Calculated properties

yttrium-doped HfO2, monoclinic P21/c polymorph, 6.25% cation-site substitution, 1.56% of O sites vacant as compensation, clamped to the polar phase's (001) plane at +1% biaxial strain, in its own lowest orientation, one quasi-random Hf30Y2O63 cell by r2SCAN+rVV10 -> mean Born effective charge of Y 3.91 e, mean Born effective charge of Hf 5.10 e, mean Born effective charge of O -2.55 e